Calculated properties

Compound, Case, Functional, Remark, "Log10 of the rate constant of crossing the barrier in s⁻¹ (from the adsorbed state, 800 °C)"
hydrogen-covered silicon (110) surface, "reaction Si3H8(g) + H* → Si2H5* + SiH4(g) (exchange with a surface group; the molecule's Si atom gives one of its own H atoms to the leaving group, and takes the surface's) at a surface Si atom, surface cell area 1.25 nm²", transition-state theory on r2SCAN+rVV10, not checked against measurements, 4.1